DFT results

ScF3(100) slab at its fivefold-coordinated site, reaction Sc(NMe2)2* + F* + HNMe2(g) → Sc(NMe2)3* + HF(g) at a top Sc atom (originally bonded to 5 F), in-plane supercell area: 1.62 nm2 / ωB97M-V//r²SCAN+rVV10 (remark: not checked against measurements; a state may be metastable; includes a rearrangement of the surface) / reaction energy of the ligand's uptake 1.68 eV
F-covered bixbyite Y2O3(111) with 3.1 F atoms per nm², reaction Y(HCOO)2* + F* + HCOOH(g) → Y(HCOO)3* + HF(g) at a top Y atom (originally bonded to 3 O and 3 F), in-plane supercell area: 1.94 nm2 / rev-vdW-DF2//r²SCAN+rVV10 (remark: not checked against measurements; a state may be metastable) / reaction energy of the ligand's uptake 0.19 eV
β-ZrF4(-111) surface, reaction Zr(C2H5)2* + F* + C2H6(g) → Zr(C2H5)3* + HF(g) at a top Zr atom (originally bonded to 6 F), in-plane supercell area: 1.80 nm2 / ωB97M-V//r²SCAN+rVV10 (remark: not checked against measurements) / reaction energy of the ligand's uptake 3.29 eV
δ-ZnCl2(100), reaction Zn* + Cl* + Htfac(g) → Zn(tfac)* + HCl(g) (tfac = trifluoroacetylacetonate) at a top Zn atom (originally bonded to 4 Cl), 1.82 nm² cell / r²SCAN+rVV10 (remark: not checked against measurements) / reaction energy of the ligand's uptake 0.44 eV
clean rutile TiO2(110) surface, reaction Ti* + iPrOH(g) → Ti(OiPr)* + H* (on O) at a top Ti atom (originally bonded to 5 O), in-plane supercell area: 1.15 nm2 / ωB97M-V//r²SCAN+rVV10 (remark: not checked against measurements; sensitive to the slab's thickness) / reaction energy of the ligand's uptake -1.72 eV
alpha-AlF3 (01-12) slab with one surplus AlF3 formula unit on the surface, reaction Al(dmae)2* + F* + Hdmae(g) → Al(dmae)3* + HF(g) (dmae = 2-dimethylaminoethoxide) at the added Al atom (originally bonded to 5 F), in-plane supercell area: 1.92 nm2 / RPBE//r²SCAN+rVV10 (remark: not checked against measurements) / reaction energy of the ligand's uptake 0.72 eV
β-Si3N4(0001) with 6.0 F and 6.0 NH per nm², reaction Si* + F* + Hdmae(g) → Si(dmae)* + HF(g) (dmae = 2-dimethylaminoethoxide) at a top Si atom (originally bonded to 3 N and 1 F), 1.50 nm² cell / rev-vdW-DF2//r²SCAN+rVV10 (remark: not checked against measurements) / reaction energy of the ligand's uptake 0.10 eV
fluorinated α-Al2O3(0001), θ(F) = 10.2 nm⁻², reaction Al* + F* + Hacnac(g) → Al(acnac)* + HF(g) (acnac = 4-iminopent-2-en-2-olate) at a top Al atom (originally bonded to 3 F and 3 O), rebuilt surface structure, A_cell = 1.37 nm² / r²SCAN+rVV10 (remark: not checked against measurements; the surface has many rebuilt forms, and lower ones may exist) / reaction energy of the ligand's uptake -1.87 eV
CaF2 (111), reaction Ca* + F* + Ga(NMe2)3(g) → Ca(NMe2)* + GaF(NMe2)2(g) at a top Ca atom (originally bonded to 7 F), in-plane supercell area: 1.52 nm2 / r²SCAN+rVV10 (remark: not checked against measurements) / reaction energy of the ligand's uptake 1.46 eV
LaF3 (0001), reaction La(acnac)* + F* + Hacnac(g) → La(acnac)2* + HF(g) (acnac = 4-iminopent-2-en-2-olate) at a top La atom (originally bonded to 9 F), in-plane supercell area: 1.33 nm2 / ωB97M-V//r²SCAN+rVV10 (remark: not checked against measurements; a state may be metastable) / reaction energy of the ligand's uptake 0.40 eV
non-crystalline ZrF4, reaction ZrH* + F* + H2(g) → ZrH2* + HF(g) at a top Zr atom (originally bonded to 6 F), in-plane supercell area: 1.39 nm2 / HSE06-D3(BJ)//r²SCAN+rVV10 (remark: not checked against measurements; one site of one small amorphous model) / reaction energy of the ligand's uptake 1.94 eV
fluorinated (-111) facet of m-ZrO2 carrying 18.0 F per square nanometre, reaction Zr(OCH3)3* + F* + CH3OH(g) → Zr(OCH3)4* + HF(g) at a top Zr atom (originally bonded to 6 F; already out on the surface, 6.4 Å from its lattice site), rebuilt surface structure, A_cell = 1.33 nm² / RPBE//r²SCAN+rVV10 (remark: not checked against measurements; includes a rearrangement of the surface; the surface has many rebuilt forms, and lower ones may exist; the surface is metastable, as it has a lower form) / reaction energy of the ligand's uptake -0.76 eV
GaF3(01-12) at its sixfold site, reaction Ga(OCH3)* + F* + Si(CH3)3(OCH3)(g) → Ga(OCH3)2* + SiF(CH3)3(g) at a top Ga atom (originally bonded to 6 F), 2.01 nm² cell / r²SCAN+rVV10 (remark: not checked against measurements; a state may be metastable) / reaction energy of the ligand's uptake -0.58 eV
clean rutile GeO2(110) surface, reaction Ge* + Hacac(g) → Ge(acac)* + H* (on O) at a top Ge atom (originally bonded to 5 O), in-plane supercell area: 1.43 nm2 / HSE06-D3(BJ)//r²SCAN+rVV10 (remark: not checked against measurements; sensitive to the slab's thickness) / reaction energy of the ligand's uptake -2.59 eV
CuBr (110), reaction Cu* + pyridine(g) → Cu(py)* (py = pyridine) at a top Cu atom (originally bonded to 3 Br), in-plane supercell area: 1.78 nm2 / HSE06-D3(BJ)//r²SCAN+rVV10 (remark: not checked against measurements; the whole slab distorted, so it may not be the real surface) / reaction energy of the ligand's uptake -1.15 eV
ZnF2 (110), reaction Zn(N2H4)* + N2H4(g) → Zn(N2H4)2* at a top Zn atom (originally bonded to 5 F), in-plane supercell area: 1.65 nm2 / rev-vdW-DF2//r²SCAN+rVV10 (remark: not checked against measurements; a state may be metastable) / reaction energy of the ligand's uptake -0.72 eV
bare rutile SnO2(110), reaction Sn* + CH3SH(g) → Sn(SCH3)* + H* (on O) at a top Sn atom (originally bonded to 5 O), 1.29 nm² cell / rev-vdW-DF2//r²SCAN+rVV10 (remark: not checked against measurements; sensitive to the slab's thickness) / reaction energy of the ligand's uptake -2.01 eV
bare beta-Ga2O3(010), reaction GaCl3* + THF(g) → GaCl3(THF)* at a top Ga atom (originally bonded to 3 O), in-plane supercell area: 1.37 nm2 / rev-vdW-DF2//r²SCAN+rVV10 (remark: not checked against measurements; a state may be metastable; the surface is metastable, as it has a lower form) / reaction energy of the ligand's uptake -0.48 eV
chlorinated monoclinic HfO2(-111), with 9.2 Cl per nm², reaction Hf* + dmpe(g) → Hf(dmpe)* (dmpe = 1,2-bis(dimethylphosphino)ethane) at a top Hf atom (originally bonded to 4 O and 3 Cl), 1.31 nm² cell / HSE06-D3(BJ)//r²SCAN+rVV10 (remark: not checked against measurements; includes the strain of a crowded layer; may include a rearrangement of the surface) / reaction energy of the ligand's uptake -2.30 eV
bare hexagonal La2O3(0001), reaction La* + CH3COOH(g) → La(CH3COO)* + H* (on O) at a top La atom (originally bonded to 6 O), 1.20 nm² cell / rev-vdW-DF2//r²SCAN+rVV10 (remark: not checked against measurements) / reaction energy of the ligand's uptake -1.67 eV
CrF3(01-12) slab at its fivefold-coordinated site, reaction Cr* + F* + Hhfac(g) → Cr(hfac)* + HF(g) at a top Cr atom (originally bonded to 5 F), in-plane supercell area: 1.27 nm2 / RPBE//r²SCAN+rVV10 (remark: not checked against measurements) / reaction energy of the ligand's uptake 0.04 eV
BaF2 (111), reaction Ba* + F* + SiCl4(g) → BaCl* + SiFCl3(g) at a top Ba atom (originally bonded to 7 F), in-plane supercell area: 1.48 nm2 / HSE06-D3(BJ)//r²SCAN+rVV10 (remark: not checked against measurements) / reaction energy of the ligand's uptake -0.88 eV
non-crystalline HfF4, reaction Hf(OCH3)3* + F* + CH3OH(g) → Hf(OCH3)4* + HF(g) at a top Hf atom (originally bonded to 6 F), in-plane supercell area: 1.39 nm2 / ωB97M-V//r²SCAN+rVV10 (remark: not checked against measurements; a state may be metastable; one site of one small amorphous model) / reaction energy of the ligand's uptake 0.47 eV
unpassivated CoO(100) surface, reaction Co(Me2amd)* + H(Me2amd)(g) → Co(Me2amd)2* + H* (on O) (Me2amd = N,N'-dimethylacetamidinate) at a top Co atom (originally bonded to 5 O), in-plane supercell area: 1.42 nm2 / rev-vdW-DF2//r²SCAN+rVV10 (remark: not checked against measurements; a state may be metastable; crowded by its periodic images; includes a rearrangement of the surface; its electronic state is in doubt) / reaction energy of the ligand's uptake -1.97 eV
MnCl2 (10-14), reaction Mn(CNCH3)* + CNCH3(g) → Mn(CNCH3)2* at a top Mn atom (originally bonded to 5 Cl), in-plane supercell area: 1.58 nm2 / ωB97M-V//r²SCAN+rVV10 (remark: not checked against measurements; a state may be metastable) / reaction energy of the ligand's uptake -0.57 eV
Co(0001) carrying one adatom, reaction Co* + Hhfac(g) → Co(hfac)* + 0.5 H2(g) at the added Co atom (originally bonded to 3 Co), in-plane supercell area: 1.31 nm2 / RPBE//r²SCAN+rVV10 (remark: not checked against measurements; a state may be metastable) / reaction energy of the ligand's uptake 0.75 eV
GaN (0001) slab carrying 0.75 Cl per top Ga, reaction Ga* + Cl* + HI(g) → GaI* + HCl(g) at a top Ga atom (originally bonded to 3 N and 2 Cl), in-plane supercell area: 1.05 nm2 / r²SCAN+rVV10 (remark: not checked against measurements; the polar slab has an unscreened field) / reaction energy of the ligand's uptake -0.19 eV
MgF2 (110), reaction Mg* + F* + Zn(C2H5)2(g) → Mg(C2H5)* + ZnF(C2H5)(g) at a top Mg atom (originally bonded to 5 F), in-plane supercell area: 1.58 nm2 / rev-vdW-DF2//r²SCAN+rVV10 (remark: not checked against measurements) / reaction energy of the ligand's uptake 2.30 eV
LiF (100), reaction Li* + F* + CF3COOH(g) → Li(CF3COO)* + HF(g) at a top Li atom (originally bonded to 5 F), in-plane supercell area: 1.18 nm2 / RPBE//r²SCAN+rVV10 (remark: not checked against measurements) / reaction energy of the ligand's uptake 0.73 eV
SnF4 (001), reaction Sn(OH)2* + F* + H2O(g) → Sn(OH)3* + HF(g) at a top Sn atom (originally bonded to 6 F), in-plane supercell area: 1.65 nm2 / HSE06-D3(BJ)//r²SCAN+rVV10 (remark: not checked against measurements) / reaction energy of the ligand's uptake -0.10 eV
unpassivated MgO(100) surface, reaction MgCl2* + CH3CN(g) → MgCl2(CH3CN)* at a top Mg atom (originally bonded to 5 O), in-plane supercell area: 1.41 nm2 / HSE06-D3(BJ)//r²SCAN+rVV10 (remark: not checked against measurements; a state may be metastable) / reaction energy of the ligand's uptake -0.34 eV
α-PdCl2(110) surface, reaction Pd* + PEt3(g) → Pd(PEt3)* at a top Pd atom (originally bonded to 4 Cl), in-plane supercell area: 1.55 nm2 / r²SCAN+rVV10 (remark: not checked against measurements) / reaction energy of the ligand's uptake -1.68 eV